Computed values

Y_Zr-H_i in ordered Hf0.5Zr0.5O2 (space group Pc) (polar orthorhombic phase, Hf and Zr in alternate (001) planes, charge -2, atom: Y with 7 O at 2.22 to 2.44 Å and 1 H at 2.39 Å, part of the defect) was studied in HSE06 ΔSCF on r2SCAN geometries (remark: such values missed their lab check, which had only other elements), where its Y 3d binding energy minus that of yttrium substituting for hafnium in charge state -1 equals 0.14 eV.